InAlBSb3 (Imm2), (010) surface, 4.2 Å film
functional: HISS
calculated minimum direct band gap: 1.247 eV

NiTi (Pnma, No. 62)
functional: hybrid DFT (HSE06)
remark: doubtful: it includes the strain energy of another functional's geometry
E_f: -0.37 eV per atom
lab value: NiTi (phase not stated): formation enthalpy = -15.9 kcal/mol (298 K)

MgSn2HgSe4 (P2/m), neutral Sn vacancy (site 1 of 2), 32-atom cell, from the pure elements
functional: DFT (PBEsol)
energy of formation: 0.78 eV

In2Al6P5As3 (P3m1, No. 156)
functional: DFT (r2SCAN)
a: 3.988 Å
c-axis lattice parameter: 26.31 Å

LaRhAgGa2 (Cmme, No. 67)
functional: hybrid DFT (HSE06)
electronic DOS in a window of about ±0.4 eV centered on the Fermi energy: 0.434 states/eV per atom

Sc3O (R-3c, No. 167), lanthanum replacing scandium (LaSc), site fraction 1/24
functional: hybrid DFT (HSE06)
ΔE_sub: 0.80 eV

Zr10Ga6N (11-20) surface (P-31m, No. 162), slab thickness = 8.1 Å
functional: hybrid DFT (HSE06)
workfunction: 4.31 eV

PtAg2Cu3 (Pmmm)
functional: DFT (PBEsol)
calculated energy band gap: 0.00 eV

Ba8La (I4/mmm)
functional: DFT (PBEsol)
B0: 9 GPa

TaIr7 (Fm-3m, No. 225), neutral vacant iridium site (VIr) (next to 10 Ir and 2 Ta), 32-atom host supercell, Ta-rich regime
functional: DFT (PBEsol)
remark: doubtful
energy of formation: 2.16 eV

BaSr2Zn (P4mm, No. 99), neutral vacant zinc site (VZn), supercell of 32 atoms
functional: hybrid DFT (HSE06)
electronic DOS in a window of about ±0.4 eV centered on the Fermi energy: 0.916 states/eV per atom

ZrSnTe4, sheet
functional: hybrid DFT (HSE06)
calculated energy band gap: 0.00 eV